First-principles data

| crystal | symmetry | case | method | remark | vacuum work function [eV] | measured |
|---|---|---|---|---|---|---|
| Mn2TaSi(110) surface | Fm-3m, No. 225 | 8.2 Å slab | optB86b-vdW | - | 4.72 | - |
| VTi2C(11-20) surface | P6_3/mmc, No. 194 | 5.9 Å slab | HSE06 | - | 3.23 | - |
| ZnPt2ScSr(100) surface | I-4m2, No. 119 | 8.3 Å slab | PBEsol | - | 3.43 | - |
| Ru5NbSi4(110) surface | P4/mmm, No. 123 | 6.2 Å slab | r2SCAN | - | 4.70 | - |
| La2Y3 | R-3m | (0001) surface, 14.5 Å film | HSE06 | - | 3.44 | - |
| CuNi5(101) surface | P4/mmm, No. 123 | 4.8 Å slab | LDA | - | 4.78 | - |
| AuNiPdTi(100) surface | I-4m2, No. 119 | 9.6 Å slab | optB86b-vdW | - | 4.68 | - |
| InZn2AgSr(010) surface | Imm2, No. 44 | 8.7 Å slab | HSE06 | - | 3.35 | - |
| Fe | R-3m | (0001) surface, 19.3 Å film | AM05 | - | 5.09 | Fe (Im-3m): work function 4.81 eV |
| Hf2TiSe4Te2 | - | neutral Se vacancy (site 2 of 4) in a sheet, 27-atom cell | MS-PBEl | doubtful | 4.68 | - |
| MnRbSe2(100) surface | I-4m2, No. 119 | 7.9 Å slab | HSE06 | - | 4.69 | - |
| Hf2GaC | R-3m | (11-20) surface, 6.5 Å film | rev-vdW-DF2 | - | 3.47 | - |
| Bi2O2ClBr | - | neutral Br vacancy in a sheet, -2% in-plane biaxial strain, 24-atom supercell | MS2 | doubtful | 4.52 | - |
| Pd4La2P3(100) surface | I-4m2, No. 119 | 8.3 Å slab | HSE06 | - | 3.93 | - |
| ordered CdS0.8Se0.2(11-20) surface | R-3m, No. 166 | 5.8 Å slab | r2SCAN | - | 4.97 | - |
| AlGaAu2Ba(100) surface | I-4m2, No. 119 | 6.7 Å slab | WC | - | 3.27 | - |